Within r²SCAN, ScRhGe2 in Pbam (wavelength: 800, thickness: 10) is found to have a minimum principal-axis plasma energy ħω_p,min of 1.19 eV, a principal plasma energy ratio ħω_p,mid/ħω_p,max of 0.95, a L* of 76, a CIELAB red–green component of 1, a b* of 3 and a CIE 1976 a,b chroma of 3. KBSe2 in C2/c was studied in r2SCAN, of the electrons alone, at long wavelengths, where its birefringence equals 0.292 and its refraction index equals 2.039.